Simulation summary

* Pnma Sn2S3(001) on Fm-3m MgS(100): r2SCAN+rVV10 interface separation energy 0.36 J/m², shortest interatomic distance across the interface 2.66 angstrom, interface dipole 0.25 eV
* NdS(100) deposited on TiC(100): r2SCAN+rVV10 interface separation energy 1.31 J/m², shortest interatomic distance across the interface 2.61 angstrom, contact potential -2.28 eV
* hexagonal YSi₂(101̄1) deposited on NbO(100): r2SCAN+rVV10 interface separation energy 2.63 J/m², shortest interatomic distance across the interface 2.56 angstrom, contact potential 0.70 eV
* Sb(0001) deposited on GeS(100): r2SCAN+rVV10 (remark: this method failed a lab check: work of separation) interface separation energy 0.35 J/m²